Computed values

AbC/BcA-stacked SnSSe over SnS2 (S, Sn and Se planes from the bottom up), bottom-up stacking notation, uppercase anions, strained into a commensurate 1×1 cell | DFT (LDA) (remark: not checked against measurements) | valence band maximum with respect to the top-surface vacuum level: -6.009 eV | conduction band edge with respect to the vacuum level above the slab: -5.460 eV
bare m-HfO2(-111), band of the rock of CH3 bonded to N (the higher in wavenumber of 2 such; one mode per cell) at the reacting site after the step SiMe3(NMe2) → SiMe3* + NMe2*, simulation cell of 1.3 nm² | rev-vdW-DF2 (remark: such values missed their lab check in r2SCAN+rVV10; the product may have lower forms) | harmonic frequency: 1168 1/cm
[Sc(C2H4NO2)(OH)(H2O)4]⁺(aq), pentagonal bipyramidal, singlet, ligand bound by 1 amine N and 1 carboxyl O; ligand, in any protonation state: glycinate | B3LYP-D4/C-PCM with no outer waters | d(Sc–O_carboxyl): 2.132 angstrom | d(Sc–N_amine): 2.333 angstrom | Sc–OH bond length: 1.939 angstrom | distance from Sc to the nearest coordinated water oxygen: 2.251 angstrom | longest Sc–O(H2O) bond: 2.326 angstrom
hexagonal SiC (4H, P6₃mc) containing 7.6×10²⁰ Se atoms/cm³ in place of 1.56% of the C atoms, periodic array of neutral dopants, hexagonal site beside 4 Si, at the undoped r2SCAN lattice, site symmetry m, no SOC | LAK on r²SCAN geometries (remark: not checked against measurements; another form is close in energy, and other methods may prefer it) | energy shift of the top of the valence band on doping, with the cores of the host atoms lined up: 0.004 eV | Bloch spectral weight of the VB edge: 94 % | atom-projected weight of Se at the valence band edge EV: 3.2 % | dopant-induced CB edge shift (host-core reference): -0.045 eV | fraction of spectral weight preserved at the conduction band edge: 75 % | fraction of the conduction band edge state on selenium: 1.7 %
aqueous [Hg(C5H7O2)(OH)] complex, linear, singlet, ligand bound by 1 C; ligand, in any protonation state: acetylacetonate | ωB97M-V/SMD//B3LYP-D4 with no outer waters | Hg–C(ligand) WBI: 0.50 | WBO(Hg–OH): 0.39
amorphous Ta2O5 surface bearing 4.7 OH per square nanometer, etch step *Ta + *OH + HF(g) + H2O(g) → *Ta-F + H2O(g) + H2O(g) (HF turning OH into H2O, with H2O as the proton's relay), at a site with one Ta that starts bonded to O at 1.88, O at 1.89, O at 1.90, O at 1.91 and O at 2.05 Å, 1.27 nm² cell | transition-state theory on RPBE//r²SCAN+rVV10 (remark: not checked against measurements; one patch of a glass that a learned potential made; the saddle may be that of another motion; the surface is metastable, as it has a lower form) | log10(k/s⁻¹) for barrier crossing from the adsorbed state at 25 °C: 3.3 | log10(k/s⁻¹) for barrier crossing from the adsorbed state at 250 °C: 6.9 | log10(k/s⁻¹) for barrier crossing from the adsorbed state at 600 °C: 8.9
Pca2₁ HfO2 with 12.5% Y on cation sites, compensated by vacancies on 3.12% of O sites, (111) film, in-plane biaxial strain -2%, a single quasi-random Hf28Y4O62 configuration | r²SCAN+rVV10 | effective coordination number (ECN) of Y: 6.8 | mean bond distance of Y to its bonded neighbours: 2.276 angstrom | effective coordination number (ECN) of Hf: 6.6 | mean bond distance of Hf to its bonded neighbours: 2.115 angstrom | effective coordination number (ECN) of O: 3.4 | mean bond distance of O to its bonded neighbours: 2.128 angstrom
N2O* → N2* + O* on ethylbenzene-precovered Ru(0001) (1.3 molecules/nm²), 1.59 nm² cell, PhEt: ethylbenzene | optB88-vdW//rev-vdW-DF2 (remark: the same calculation in rev-vdW-DF2 missed its lab check on clean surfaces' barriers; the clean surface's value is doubtful; the clean surface's cell may differ in width) | transition-state energy relative to that on the clean surface, both referenced to the gas phase: -0.16 eV